Calculated properties

Crystal & Space group & Theory & Remark & Result & observed \\
\hline
CaPdCd & Pnma & r2SCAN, from the optical spectrum & - & conduction-electron plasma energy 4.75 eV & - \\
SmCo₂N₂ & I4/mmm, no. 139 & r2SCAN & 4f moments left out & net magnetization 0.00 μB/atom & - \\
chalcopyrite copper iron sulfide & - & HSE06 & - & HSE06 band gap 1.57 eV & band gap = 0.53 eV (chalcopyrite) \\
Rb₂SiTe₄ & C2/m, no. 12 & r2SCAN+rVV10 & - & net magnetization 0.00 μB/atom & - \\